{"compound": "NaMgP", "space_group": "F-43m, No. 216", "system": "keeping the NaMgAs lattice", "method": "mTASK", "theoretical electronic band gap [eV]": 3.27}
{"compound": "Zr2Pt3In2", "space_group": "R-3m, No. 166", "method": "HSE06", "theoretical electronic band gap [eV]": 0.00}
{"compound": "Ga2Al2PBi3", "space_group": "Amm2", "method": "PBEsol", "heat of formation [eV per atom]": 0.02}
{"compound": "Rb2K2Sr3CaBi4", "space_group": "Fmm2", "method": "r2SCAN", "remark": "doubtful", "average high-frequency dielectric constant": 6.111, "long-wavelength index of refraction (isotropic average)": 2.472}
{"compound": "InGaSTe2", "space_group": "Cc, No. 9", "method": "r2SCAN+D4", "average high-frequency dielectric constant": 7.251, "long-wavelength index of refraction (isotropic average)": 2.693}
{"compound": "TaIrSn", "space_group": "F-43m", "method": "HSE06", "CBM effective mass [m_e]": 0.29}
{"compound": "Ge2F2IBr", "space_group": "Cc", "method": "LDA", "theoretical electronic band gap [eV]": 2.33}
{"compound": "HfVGe", "space_group": "P4/nmm", "method": "WC", "DOS near EF (about ±0.2 eV) [states/eV per atom]": 0.421}
{"compound": "SnGe3S8", "space_group": "P-4, No. 81", "method": "PET-MAD-S 1.6 (machine-learned potential)", "single-crystal elastic constant C44 [GPa]": 24.42, "ν (Hill average)": 0.238, "aggregate compressional wave velocity VP [km/s]": 3.617, "polycrystalline shear wave velocity [km/s]": 2.122, "θD from the mean sound velocity [K]": 238.5}
{"compound": "TiRh4Al3", "space_group": "I4/mmm, No. 139", "method": "HSE06", "heat of formation [eV per atom]": -1.29}
{"compound": "TaRhCo4", "space_group": "F-43m", "method": "MACE-MPA-0 (machine-learned potential)", "lowest zone-centre optic mode frequency (negative when imaginary) [cm⁻¹]": 96.56}
{"compound": "CsIn5Bi2", "space_group": "P3m1, No. 156", "system": "keeping the CsNa5Bi2 lattice", "method": "PET-MAD-S 1.6 (machine-learned potential)", "remark": "without LO-TO splitting", "maximum zone-center phonon frequency (no LO-TO splitting) [cm⁻¹]": 131}